First-principles data

Compound	Space group	Case	Method	Remark	Result	measured
Ga2Ru2LuB	#123	-	PBEsol	-	formation enthalpy -0.5 eV atom⁻¹	-
PbCaF6	#148	-	TASK	-	theoretical smallest direct gap 5.401 eV	-
cubic Al3Ti	-	-0.5% uniaxial strain along [110]	vdW-DF3-opt1	-	volume 15 A^3/atom	-
Sr6S5Se	#12	-	TASK	doubtful	CBM effective mass 0.42 m₀	-
Al3Pt2	#164	-	PBEsol	-	volume 16 A^3/atom	-
NiCo4	#71	-	PBEsol	-	polycrystalline longitudinal sound velocity 6.470 km s⁻¹; polycrystalline transverse sound velocity 3.493 km s⁻¹; Debye temperature ΘD from the average sound velocity 531.6 K	-
Hg3MgS4	#156	-	HSE06	-	volume 25 A^3/atom	-
SnAlNi	#216	-	PBEsol	-	room-temperature resistivity 6 μΩ·cm	-
V2NbTa3N6	#174	-	PET-OMAD-S (machine-learned potential)	-	volume 11 A^3/atom	-
Nb	#227	-	PBEsol	-	room-temperature resistivity 36 μΩ·cm	Nb (bcc, Im-3m): resistivity 14.6 μΩ cm
romarchite (SnO)	-	-3% uniaxial strain along [110]	HSE06+D3(BJ)	without LO-TO splitting	highest-frequency Γ mode without LO–TO splitting 550 cm^-1	-
LaPdMgGa2	F222	-	PBEsol	doubtful: it relaxed to a cell whose proportions differ from the given one's by over 8%	softest optical mode frequency at q = 0 (negative if unstable) 86.04 cm^-1	-
MnCo	Pmma	at 2 GPa	SOGGA	-	softest optical mode frequency at q = 0 (negative if unstable) 164.3 cm^-1	-
GaAuTe2	#1	-	HSE06	doubtful: it relaxed to a cell whose proportions differ from the given one's by over 8%	theoretical band gap 1.3 eV	-
PbRb4P2	#166	-	r2SCAN	-	theoretical band gap 0.0 eV	-
BiOsBa2O6	#148	-	mBEEF	not the ground state	CBM effective mass 0.54 m₀	-